Simulation summary

B3P2Sb (P3m1, #156), -0.75% isotropic strain within the (0001) plane / AM05 / ΔE vs. the undeformed cell 1.782 meV/atom / average in-plane normal stress (+ tensile, − compressive) -2.759 GPa
Ta2ZrSi2 (P4/mbm, #127) / HSE06 hybrid DFT / heat of formation -0.76 eV/atom
B2 MgSc (Pm-3m) / r2SCAN-L / average volume per atom 22.8 Å3/atom
cesium calcium chloride (P4/mbm, #127) / GGA-PBEsol / static relative permittivity 11.1
Ti2TaW3 (Cmmm) / GGA-PBEsol / mean density of states in a window of roughly ±0.2 eV centred on E_F 1.293 states/eV per atom / G_Hill 67.56 GPa / isotropic Young's modulus in the Voigt–Reuss–Hill (VRH) scheme 184.1 GPa / Poisson's ratio (Voigt–Reuss–Hill average) 0.362 / speed of sound (longitudinal, polycrystalline) 4.652 km/s / isotropic aggregate V_S 2.163 km/s
CsRb2K2H5 (C2/m) / HSE06 hybrid DFT (remark: doubtful) / electron effective mass 0.53 m_e
ordered Hf1.5Zr0.5N (Amm2, #38), in the unit cell of ZrTi3N2 / GGA-PBEsol / mean density of states in a window of roughly ±0.2 eV centred on E_F 0.459 states/eV per atom
ordered Mg0.5Hg0.5Te (Pmn21, #31), under 1 GPa pressure / r2SCAN meta-GGA / average volume per atom 33.8 Å3/atom
HfRuTiSi2 (I-4m2) / HSE06 hybrid DFT / average volume per atom 15.7 Å3/atom
NiCrP (P-62m, #189) / rMS-RPBEl / average volume per atom 11.9 Å3/atom
ordered Ga0.875Al0.125S (P3m1, #156) / r2SCAN+D3(BJ) / hole eff. mass (directional harmonic avg.) 0.617 m_e
barium stannate (Cmcm, #63) / r2SCAN meta-GGA / static relative permittivity 13.5; vs experimental value: BaSnO3 (Pm-3m): static permittivity = 18 (298 K, at 2.5 MHz)
MgTi2Pt2 (Immm), on the lattice of MgSc2Pt2 / revTPSS / computed bandgap energy 0.00 eV
NaCaCdSb (F-43m) / HSE06 hybrid DFT / average volume per atom 27.6 Å3/atom
ScYNaKS4 (P2/m, #10) / GGA-PBEsol / bulk modulus 50 GPa
orthorhombic perovskite potassium niobate, +1.6% biaxial strain parallel to (010), zero out-of-plane strain / GGA-PBEsol / ΔE vs. the undeformed cell 7.294 meV/atom / average in-plane normal stress (+ tensile, − compressive) 5.395 GPa
WCaF6 (Fm-3m, #225) / PET-MAD-S 1.6 (machine-learned potential) (remark: without LO-TO splitting) / highest phonon wavenumber at q = 0 (without LO–TO splitting) 660 cm-1
MgHgZn3S3Te2 (Cm) / GGA-PBEsol (remark: doubtful) / static relative permittivity 12.3
AlCsSe3 (Cc, #9) / AM05 / heat of formation -0.99 eV/atom
ordered MgSi0.5Sn0.5 (I4/mmm, #139) / GGA-PBEsol / heat of formation -0.01 eV/atom
ordered In0.2Al0.8Sb (I-4m2, #119) / r2SCAN meta-GGA / computed bandgap energy 1.36 eV
ordered LiMg0.5Cd0.5Bi (P-4m2, #115) / r2SCAN meta-GGA / average volume per atom 26.4 Å3/atom
AlCsTe2 (C2, #5) / SOGGA / computed bandgap energy 2.11 eV
strontium oxide (P63/mmc, #194), in the unit cell of BaO / GLLB-SC / computed minimum direct band gap 5.217 eV; vs experimental value: unstrained SrO (phase not stated): smallest direct gap = 5.79 eV (2 K, at X)